First-principles data

RPBE run on isolated Pb adatom on Ni(111) finished: d_min(adatom–Ni) at the saddle point of the lowest-energy hopping path = 2.60 Å, height above the topmost atom of the clean surface at the saddle point of the lowest-barrier hop = 2.23 Å, net Bader charge at the saddle point of the lowest-energy hopping path = 0.45 e, absolute Hirshfeld spin moment of the adatom at the saddle point of the easiest hop = 0.12 μ_B
r2SCAN+rVV10 run on Cr adatom on bare NiAl(110) finished: d_min(adatom–Ni) at the saddle point of the lowest-energy hopping path = 2.37 Å, height above the topmost atom of the clean surface at the saddle point of the lowest-barrier hop = 1.98 Å, net Bader charge at the saddle point of the lowest-energy hopping path = 0.40 e, absolute Hirshfeld spin moment of the adatom at the saddle point of the easiest hop = 4.57 μ_B